DFT results

compound, symmetry, case, theory, surface energy per unit area [J/m²]
tetragonal Na2MgF4, "I4/mmm, tetragonal", (001) slab, r2SCAN meta-GGA, 0.5